{"compound": "cubic boron arsenide", "system": "Cl interstitial", "method": "r²SCAN with HSE06 band edges", "remark": "a lower state may be missing", "maximum stable charge state, q_max [e]": 1, "lowest value of q among the stable charge states [e]": -1}
{"compound": "corundum (aluminium oxide)", "system": "H interstitial", "method": "r²SCAN with HSE06 band edges", "maximum stable charge state, q_max [e]": 1, "lowest value of q among the stable charge states [e]": -1}
{"compound": "ferroelectric orthorhombic hafnium dioxide", "system": "Au interstitial", "method": "DD-RSH-CAM", "remark": "a lower state may be missing; the carriers may be the host's own; a charge may not be stable; a further charge may be stable; this method missed its lab check", "maximum stable charge state, q_max [e]": 4}
{"compound": "wurtzite ZnO", "space_group": "P63mc", "system": "Se on O's site", "method": "HSE06", "maximum stable charge state, q_max [e]": 2, "lowest value of q among the stable charge states [e]": 0.00}
{"compound": "HfSiO4", "space_group": "I41/amd", "system": "Ge on Hf's site", "method": "r²SCAN with HSE06 band edges", "remark": "a further charge may be stable", "maximum stable charge state, q_max [e]": 1, "lowest value of q among the stable charge states [e]": -2}
{"compound": "4H-silicon carbide", "system": "Ga on the Si site, lattice site of multiplicity 2 and Wyckoff letter b, bonded to 4 C, bond lengths averaging 1.89 Å", "method": "HSE06", "remark": "a further charge may be stable; not checked against measurements", "maximum stable charge state, q_max [e]": 0.00, "lowest value of q among the stable charge states [e]": -1}
{"compound": "rhombohedral barium titanium oxide", "space_group": "R3m", "system": "Ge on the Ti site", "method": "r²SCAN with HSE06 band edges", "remark": "a further charge may be stable", "maximum stable charge state, q_max [e]": 2, "lowest value of q among the stable charge states [e]": 0.00}
{"compound": "GaN (gallium(III) nitride)", "system": "O on the N site", "method": "r²SCAN with HSE06 band edges", "remark": "this method missed its lab check", "maximum stable charge state, q_max [e]": 1, "lowest value of q among the stable charge states [e]": 0.00}
{"compound": "tellurantimony (antimony tritelluride)", "system": "Hf on the Sb site", "method": "HSE06", "remark": "a further charge may be stable; this method missed its lab check", "maximum stable charge state, q_max [e]": 1, "lowest value of q among the stable charge states [e]": 0.00}
{"compound": "Y adatom on free-standing monolayer 2H-MoTe₂", "method": "HSE06", "remark": "a further charge may be stable; a charge is only barely stable", "highest thermodynamically stable charge state [e]": 2, "smallest stable q (signed) [e]": -1}
{"compound": "rhombohedral ZnInGaO₄ (indium gallium zinc oxide)", "space_group": "R3m", "system": "B on the Zn site", "method": "r²SCAN with HSE06 band edges", "remark": "a further charge may be stable; this method missed its lab check", "maximum stable charge state, q_max [e]": 1, "lowest value of q among the stable charge states [e]": 0.00}
{"compound": "h-BN", "space_group": "P63/mmc", "system": "Sc on B's site", "method": "HSE06", "maximum stable charge state, q_max [e]": 1, "lowest value of q among the stable charge states [e]": -1}
{"compound": "ZnTe", "space_group": "F-43m", "system": "Sn on Te's site", "method": "HSE06", "maximum stable charge state, q_max [e]": 1, "lowest value of q among the stable charge states [e]": -2}
{"compound": "InAs (indium(III) arsenide)", "system": "Na on the In site", "method": "r²SCAN+rVV10 with HSE06 band edges", "remark": "a further charge may be stable; this method missed its lab check", "maximum stable charge state, q_max [e]": 0.00, "lowest value of q among the stable charge states [e]": -1}
{"compound": "1T-hafnium disulphide", "system": "Zn interstitial", "method": "HSE06", "remark": "a further charge may be stable; a lower state may be missing; this method missed its lab check", "maximum stable charge state, q_max [e]": 2, "lowest value of q among the stable charge states [e]": 0.00}
{"compound": "tetragonal ZrO₂ (zirconium oxide)", "space_group": "P4₂/nmc", "system": "C interstitial", "method": "DD-RSH-CAM", "remark": "a further charge may be stable; a lower state may be missing; this method missed its lab check", "maximum stable charge state, q_max [e]": 4, "lowest value of q among the stable charge states [e]": 0.00}
{"compound": "hexagonal cadmium selenide", "system": "Zn interstitial", "method": "DD-RSH-CAM", "remark": "a further charge may be stable; a lower state may be missing; the guest may have taken a host atom's site; this method missed its lab check", "maximum stable charge state, q_max [e]": 2}
{"compound": "orthorhombic tantalum(V) nitride", "system": "Cr interstitial", "method": "r²SCAN with HSE06 band edges", "remark": "a lower state may be missing; a further charge may be stable", "maximum stable charge state, q_max [e]": 6, "lowest value of q among the stable charge states [e]": 0.00}
{"compound": "CaF2", "space_group": "Fm-3m", "system": "Hf on Ca's site", "method": "DD-RSH-CAM", "remark": "a further charge may be stable", "maximum stable charge state, q_max [e]": 2, "lowest value of q among the stable charge states [e]": -3}
{"compound": "rhombohedral Pb₂ZrTiO₆ (PZT 50/50)", "space_group": "R3m", "system": "W interstitial", "method": "r²SCAN with HSE06 band edges", "remark": "a lower state may be missing", "maximum stable charge state, q_max [e]": 6}
{"compound": "alpha-gallia", "space_group": "R3̄c", "system": "Gd on the Ga site", "method": "r²SCAN with HSE06 band edges", "maximum stable charge state, q_max [e]": 1, "lowest value of q among the stable charge states [e]": 0.00}
{"compound": "2H-MoSe2", "space_group": "P63/mmc", "system": "Ru on Mo's site", "method": "DD-RSH-CAM", "maximum stable charge state, q_max [e]": 1, "lowest value of q among the stable charge states [e]": -1}
{"compound": "FeSi-type ruthenium monosilicide", "system": "I on the Si site", "method": "HSE06", "remark": "a charge may not be stable; a further charge may be stable; this method missed its lab check", "maximum stable charge state, q_max [e]": 3}
{"compound": "zinc-blende aluminium phosphide", "system": "O interstitial", "method": "r²SCAN with HSE06 band edges", "remark": "a further charge may be stable; a lower state may be missing", "maximum stable charge state, q_max [e]": 0.00, "lowest value of q among the stable charge states [e]": -2}